DFT results

Q: What does r²SCAN give for Zn8Si18O47B2 in P1 (remark: without LO-TO splitting)?
A: The maximum zone-center phonon frequency (no LO-TO splitting) is 1431 1/cm.

Task: estimate the r²SCAN result for CsRbHfWO3(BO3)2 in Pna21.
Answer: atomic volume 14 Å³ per atom